{"formula": "a-InZnO (In:Zn = 1:2)", "case": "O atom (bonded to 4 Zn; 2.85 Å from the defect) at two interstitial H from a split H2 (charge 0; as one H on metal and a hydroxyl; the metals nearest to either H are Zn at 1.6 Å, Zn at 2.4 Å, Zn at 2.4 Å, Zn at 2.5 Å and In at 2.6 Å)", "xc": "LAK on r2SCAN geometries", "remark": "such values missed their lab check; a learned potential made the glass", "¹⁷O quadrupolar coupling constant C_Q [MHz]": -2.50}
{"formula": "non-crystalline In–Ga–Zn oxide with [In]:[Ga]:[Zn] = 1:3:2", "case": "O atom (bonded to 1 Ga and 4 Zn; to 4 Zn without the defect; 2.89 Å from the defect) at interstitial H (charge -1; as H on metal; nearest metals In at 1.9 Å, Ga at 1.9 Å, Zn at 2.0 Å, Ga at 3.1 Å and Ga at 3.3 Å)", "xc": "LAK on r2SCAN geometries", "remark": "such values missed their lab check; a learned potential made the glass; usually not the lowest form at this charge; the sign means little, as η is near 1", "¹⁷O quadrupolar coupling constant C_Q [MHz]": -2.00}